First-principles data

* monoclinic HfO2, Ir(i) center, M_tot = 1 μ_B at q = 0, M_tot = 0 μ_B at q = -1, metastable state at q = 0: DFT-r2SCAN (remark: one charge is never the lowest (negative U); such values missed their lab check) E_rel (q = 0, from the q = -1 geometry) 0.99 eV, dimensionless Huang–Rhys coupling constant S for the defect relaxing in charge state 0 from its charge -1 geometry 28, effective vibrational energy ħΩ of the charge 0 state along the 0/-1 configuration coordinate 29 meV, E_rel (q = -1, from the q = 0 geometry) 1.05 eV, dimensionless Huang–Rhys coupling constant S for the defect relaxing in charge state -1 from its charge 0 geometry 29, effective vibrational energy ħΩ of the charge -1 state along the 0/-1 configuration coordinate 30 meV
* SiBr2 surface species on an WSi2(112) slab (tetragonal, Si-terminated): optB88-vdW//rev-vdW-DF2 (remark: the same calculation in rev-vdW-DF2 missed its lab check) ΔE_ads (negative for stable adsorption) -2.25 eV, formation energy E_f with respect to gaseous HBr, SiH4 and H2 -2.52 eV